DFT results

## ordered Mg$_{0.25}$Hg$_{0.5}$Cd$_{0.25}$Te(110) in I$\bar{4}$2m, outermost layer Hg$_2$Te$_2$, subsurface MgCdTe$_2$, from the bulk band edges
HSE06 results
EA: 4.6 eV

## Bi10 Mo3 O24(100) in C2, outermost layer O, subsurface Bi and O, from the bulk band edges
HSE06 results
EA: 3.2 eV